Calculated properties

Crystal & Symmetry & Functional & Result \\
\hline
KTaO3(110) on top of cubic ZrO2(110) & - & r2SCAN+rVV10 with HSE06 band edges & VBO (KTaO3 relative to ZrO2) -0.607 eV; CBO (KTaO3 relative to ZrO2) -2.17 eV \\
P42/mnm MgF2(101) on P-3m1 MgO2H2(0001) & - & r2SCAN+rVV10 with HSE06 band edges & VBO (MgF2 relative to MgO2H2) -4.15 eV; CBO (MgF2 relative to MgO2H2) -1.06 eV \\
CaF2(110) on top of Ca3WO6(001) & - & r2SCAN+rVV10 with HSE06 band edges & VBO (CaF2 relative to Ca3WO6) -2.88 eV; CBO (CaF2 relative to Ca3WO6) 1.99 eV \\
C2 Dy1 Os2 Ru2 Sc1 Si2 & Amm2 & r²SCAN & ρ_calc 9.87 g/cm^3; formation energy ΔE_cp relative to the most competing phases 50 meV per atom; density of states at the Fermi level 0.44 per eV per atom \\
In0.125Ga0.875N/Al0.875Ga0.125N interface, coherently strained to (0001)-oriented GaN & - & HSE06 + spin-orbit coupling & CBO (Al0.875Ga0.125N relative to In0.125Ga0.875N) 1.42 eV; calculated energy gap of In0.125Ga0.875N 2.75 eV; calculated energy gap of Al0.875Ga0.125N 4.80 eV \\
CdF2(110) on Y6WO12(10-11), coincidence cell 2 & - & r2SCAN+rVV10 & ideal work of separation (W_sep) 1.95 J/m²; minimum distance across the interface d_min 2.15 angstrom; interface dipole potential 0.644 eV \\
NaSi2N3 & P31 & r²SCAN & formation energy from the elements -1.18 eV/atom \\
cubic LaAlO3(100) on top of CaGeN2(001) & - & r2SCAN+rVV10 with HSE06 band edges & VBO (LaAlO3 relative to CaGeN2) -1.28 eV; CBO (LaAlO3 relative to CaGeN2) -0.420 eV \\